DFT results

[r²SCAN] bixbyite indium sesquioxide, Re replacing In, In site type: 6 × O at mean 2.19 Å, spin polarization 0 μB at q = +4 and 1 μB at q = +3 (remark: from an extrapolated curve; such barriers missed their lab check, and real ones can be far lower): classical thermal barrier for electron capture from the 1D configuration-coordinate model, starting charge state +4 = 0.24 eV
[HISS] 3C-silicon carbide (F-43m), interstitial C, spin magnetic moments of 1 and 2 μB in charge states +1 and 0, respectively (remark: a lower electronic state was found; the spin is unsure; such barriers missed their lab check, and real ones can be far lower): classical thermal barrier for electron capture from the 1D configuration-coordinate model, starting charge state +1 = 0.02 eV, activation barrier for capture of an electron at charge +1, Marcus model = 0.02 eV, hole capture barrier from Marcus theory (initial charge state 0) = 0.70 eV
[HISS] HZO (Pc), S replacing O, O site, 2 Hf + 1 Zr neighbours at a mean 2.11 Å, net moment 0 μB at charge +4 and 1 μB at charge +3, metastable form at charge +4 (remark: it has rearranged away from the named sites; one charge is never the lowest (negative U); the host also self-traps holes; such barriers missed their lab check, and real ones can be far lower): classical barrier to hole trapping by the defect in charge state +3, from configuration-coordinate curves = 0.00 eV, hole capture barrier from Marcus theory (initial charge state +3) = 0.01 eV
[r²SCAN] beta-silicon nitride, vacant N site neighboring B replacing Si, N site type: 3 × Si at mean 1.73 Å, spin polarization 0 μB at q = 0 and 1 μB at q = -1 (remark: one charge is never the lowest (negative U); from an extrapolated curve; such barriers missed their lab check, and real ones can be far lower): classical thermal barrier for electron capture from the 1D configuration-coordinate model, starting charge state 0 = 0.00 eV